First-principles data

With LAK on r²SCAN geometries, we obtain for a Zn atom (bonded to 4 O; 2.83 Å from the defect) at interstitial H (charge -1; as a hydroxyl; nearest metals Ga at 2.4 Å, Zn at 2.6 Å, Zn at 2.7 Å, Zn at 2.8 Å and Zn at 2.8 Å) in amorphous Ga-Zn oxide (Ga:Zn = 1:5) (remark: such values missed their lab check; a learned potential made the glass; metals trap two of the electrons, and in HSE06 such forms are almost never as stable as charge +1; includes a lasting rearrangement of the glass) a ⁶⁷Zn quadrupole coupling constant (C_Q) of 26.1 MHz.
With r²SCAN with semicore states, we obtain for a Zn atom (bonded to 4 O at 1.94 to 2.06 Å) in amorphous indium zinc oxide with an atomic In:Zn ratio of 1:2 (pristine, quenched model 5) (remark: such values missed their lab check; a learned potential made the glass) a ⁶⁷Zn quadrupole coupling constant (C_Q) of 40.2 MHz.
With r²SCAN, we obtain for a Zn atom (bonded to 4 O; 3.48 Å from the defect) at interstitial H (charge +1; as a hydroxyl; nearest metals Ga at 2.4 Å, Ga at 2.4 Å, Ga at 2.8 Å, Ga at 3.0 Å and Ga at 3.1 Å) in amorphous Ga-Zn oxide (Ga:Zn = 5:1) (remark: such values missed their lab check; a learned potential made the glass) a ⁶⁷Zn quadrupole coupling constant (C_Q) of 35.7 MHz and an EFG asymmetry parameter η of 0.23.
With r²SCAN with semicore states, we obtain for a Zn atom (bonded to 5 O at 2.02 to 2.27 Å) in amorphous indium zinc oxide with an atomic In:Zn ratio of 1:5 (pristine, quenched model 5) (remark: such values missed their lab check; a learned potential made the glass) a ⁶⁷Zn quadrupole coupling constant (C_Q) of -14.9 MHz.
Calculations on a Zn atom (bonded to 4 O; 2.54 Å from the defect) at interstitial H (charge -1; as a hydroxyl; nearest metals Zn at 2.5 Å, Ga at 2.5 Å, Zn at 2.5 Å, Ga at 2.6 Å and Ga at 3.0 Å) in amorphous Ga-Zn oxide (Ga:Zn = 1:1) with r²SCAN (remark: such values missed their lab check; a learned potential made the glass; metals trap two of the electrons; includes a lasting rearrangement of the glass) yield a ⁶⁷Zn quadrupole coupling constant (C_Q) of -23.4 MHz and an EFG asymmetry parameter η of 0.75.
Calculations on a Zn atom (bonded to 4 O; 3.56 Å from the defect) at interstitial H (charge -1; as H on metal; nearest metals Ga at 1.7 Å, Zn at 1.7 Å, Zn at 2.7 Å, Ga at 3.3 Å and Ga at 3.3 Å) in amorphous InGaZnO$_{4}$ with LAK on r²SCAN geometries (remark: such values missed their lab check; a learned potential made the glass; usually not the lowest form at this charge; includes a lasting rearrangement of the glass) yield a ⁶⁷Zn quadrupole coupling constant (C_Q) of -24.0 MHz.
Calculations on a Zn atom (bonded to 4 O; 3.37 Å from the defect) at interstitial H (charge -1; as H on metal; nearest metals In at 1.8 Å, In at 1.9 Å, Zn at 2.7 Å, Zn at 3.4 Å and In at 3.4 Å) in amorphous InGaZnO_x (In/Ga/Zn molar ratio 5/1/3) with r²SCAN (remark: such values missed their lab check; a learned potential made the glass; usually not the lowest form at this charge; includes a lasting rearrangement of the glass) yield a ⁶⁷Zn quadrupole coupling constant (C_Q) of -22.1 MHz and an EFG asymmetry parameter η of 0.74.
With LAK on r²SCAN geometries, we obtain for a Zn atom (bonded to 4 O; 2.46 Å from the defect) at interstitial H (charge +1; as a hydroxyl; nearest metals Zn at 2.5 Å, Ga at 2.6 Å, In at 2.6 Å, In at 2.7 Å and In at 2.7 Å) in amorphous InGaZnO_x (In/Ga/Zn molar ratio 2/3/1) (remark: such values missed their lab check; a learned potential made the glass) a ⁶⁷Zn quadrupole coupling constant (C_Q) of 25.1 MHz.